a short-circuited W(110)/Hf0.5Zr0.5O2(001)/W(110) capacitor with a polar Pca2_1 film (8 cation planes thick, ordered alloy, bcc W strained to fit the film, abrupt single-domain model, polarization counted from cubic fluorite, with 1/2 O added and 1/2 H added for each outermost cation at its top interface, polarized away from the top interface) was studied in LDA on r2SCAN+rVV10 geometries (remark: not checked against measurements; includes any change in the interface's reconstruction), where its energy change from the stoichiometric interface (relative to O2 and H2 at 0 K, uncorrected) equals -4.93 eV per OH added.